At the optB88-vdW//rev-vdW-DF2 level, SiH$_{2}$I adsorbed on the Si-terminated (111) face of CoSi$_{2}$ after preadsorption of 3.6 CO species per nm² (1.12 nm² cell) (remark: the same calculation in rev-vdW-DF2 missed its lab check on clean surfaces) shows an E$_{f}$ [SiH$_{4}$(g)/HI(g)/H$_{2}$(g) reference] of -1.45 eV and a change in E$_{ads}$ with respect to the pristine surface (positive = less strongly bound) of 0.32 eV.
According to r2SCAN+rVV10, the band of the Si-C stretch of CH2 bonded to C and Si (one mode per cell) at the reacting site after the step O-H* + Si(nPr)Cl3 → O-Si(nPr)Cl2* + HCl on hydroxyl-terminated monoclinic HfO$_{2}$(-111) with 2.3 terminal and 2.3 bridged OH per nm² (1.3 nm² cell) (remark: such values missed their lab check in r2SCAN+rVV10; the product may have lower forms) has a harmonic vibrational wavenumber ν̃ of 735 cm-1 and a harmonic vibrational frequency upon H-to-D isotopic substitution of 668 cm-1.
At the r2SCAN+rVV10//rev-vdW-DF2 level, the reaction Hf(CH3)(NH2)Cp2* → Hf(CH3)Cp2* + NH2* on Hf/N-terminated HfN(100) (remark: the same calculation in rev-vdW-DF2 missed its lab check) shows a reaction barrier measured from the adsorbed reactant of 0.85 eV.
At the r2SCAN ΔSCF on r2SCAN+rVV10 geometries level, a C atom (in C9H17N2Zr; bonded to H, 2 C and Zr; one of 5 alike) of the adsorbed product of the step ZrCp(NMe2)3 → Zr(C5H5)(NMe2)2* + NMe2* on bare Ge(100), with buckled dimers (p(2×2)) (coverage 0.78 per nm²) (remark: its lab check passed, but had no case like this; the product may have lower forms; less sure, as electrons probably drifted into a level that the hole pulls down) shows a C 1s core-level binding energy (CLBE, from the surface's pre-adsorption vacuum level, aligned to one measured peak) of 289.95 eV.